DFT results

PBEsol run on pyrochlore cadmium pyrotantalate, +3% biaxial strain in the (001) plane finished: density = 7.985 g/cm³, mean distance to the nearest neighbour = 2.062 Å, shortest distance from O to its first shell of neighbours = 1.971 Å, longest distance from O to its first shell of neighbours = 2.278 Å, strain normal to the (001) plane = -2.416 %
PBE+D3(BJ) run on HfMoSe₄ (P3̄m1) finished: density = 7.477 g/cm³, mean distance to the nearest neighbour = 2.603 Å, lattice constant a = 3.455 Å, lattice constant c = 25.36 Å, mean distance from the Hf site to its 6 nearest neighbours = 2.640 Å
PBEsol run on O₄TaW (I4̄m2), at 12 GPa, started as F222 finished: density = 11.19 g/cm³, mean distance to the nearest neighbour = 1.970 Å, shortest distance from W to another atom = 1.970 Å
rVV10 run on B₂C₂HgNa (P3̄m1) finished: density = 6.329 g/cm³, mean distance to the nearest neighbour = 1.988 Å, lattice constant a = 2.802 Å, lattice constant c = 10.39 Å, mean distance from the Na site to its 12 nearest neighbours = 2.671 Å